Simulation summary

- amorphous Si84Mg16 oxynitride with 30% N: r²SCAN+rVV10 (remark: a learned potential made the glass) mean Born effective charge (BEC) on magnesium atoms 2.05 e, mean Born effective charge (BEC) on nitrogen atoms -2.13 e, mean Born effective charge (BEC) on oxygen atoms -1.79 e, mean Born effective charge (BEC) on silicon atoms 3.22 e